{"compound": "rock-salt magnesia", "method": "HSEsol", "calculated direct band gap [eV]": 6.074, "measured": "band gap = 7.8 eV (direct)"}
{"compound": "VTi3O8", "space_group": "Cm", "method": "PBE", "S-wave velocity of the polycrystalline material [km/s]": 3.942, "ΘD (elastic) [K]": 576.1}
{"compound": "wurtzite-derived magnesium germanium nitride", "system": "(100) surface plane, 11.0 Å film", "method": "r2SCAN+D3(BJ)-ATM", "surface energy σ [J/m2]": 2.01}
{"compound": "palladium diantimonide", "space_group": "Pa-3", "system": "(111) surface plane, 3.7 Å film", "method": "PBE", "remark": "doubtful", "WF [eV]": 4.19}
{"compound": "bismuth(III) telluride", "system": "point defect S_Te (6-fold site) in a sheet, 1 in 21", "method": "HSE06", "electron affinity (EA) [eV]": 4.48}
{"compound": "AlGaIn2N4", "space_group": "Pm", "system": "point defect V_N^× (next to 1 Al), 32-atom cell, from the pure elements", "method": "PET-OMat-S (machine-learned potential)", "ΔEf [eV]": 1.56}
{"compound": "arsenopyrite (iron sulfarsenide)", "system": "(010) surface plane, 14.0 Å film", "method": "PBE", "remark": "doubtful: the gap is so narrow that the bands may be crossed or inverted", "calculated electronic band gap [eV]": 0.04, "measured": "bulk FeAsS (P21/c): band gap = 0.78 eV"}
{"compound": "Tl3Th", "space_group": "Pm-3m", "system": "(111) surface plane, 8.2 Å film", "method": "PBEsol", "DOS near EF (about ±0.2 eV) [states/eV per atom]": 0.897}
{"compound": "ZrNb2CN2", "space_group": "C2/m", "method": "PBEsol", "DOS near EF (about ±0.4 eV) [states/eV per atom]": 0.399}
{"compound": "Nb4TiCN4", "space_group": "C2/m", "system": "point defect C_i^×, 30-atom cell, from the pure elements", "method": "PET-OMat-S (machine-learned potential)", "ΔEf [eV]": 3.92}
{"compound": "Al5N2PAs2", "space_group": "R3m", "system": "neutral Al vacancy (site 4 of 5), 30-atom cell", "method": "PBE", "remark": "doubtful: the result may have an error that comes from the set-up or the analysis", "mean outward displacement of first-shell atoms from the defect site [Å]": 0.228}
{"compound": "AgAl4", "space_group": "C2/m", "system": "(100) surface, 4.1 Å film", "method": "LDA", "WF [eV]": 3.94}
{"compound": "Hf5N5S2", "space_group": "C2/m", "method": "r2SCAN", "mean atomic volume [Å³/atom]": 14.2}
{"compound": "TiTaSi2", "space_group": "Cmmm", "system": "(100) surface plane, 5.4 Å film", "method": "PBE", "surface energy σ [J/m2]": 1.98}
{"compound": "CuAl4", "space_group": "Immm", "system": "neutral Cu vacancy, 35-atom cell, Al-rich", "method": "PBE+D3(BJ)", "remark": "doubtful: it includes the strain energy of another functional's geometry", "ΔEf [eV]": 0.94}
{"compound": "RbGaO2", "space_group": "I41/amd", "method": "SevenNet-0+D3(BJ) (machine-learned potential)", "mean atomic volume [Å³/atom]": 18.5}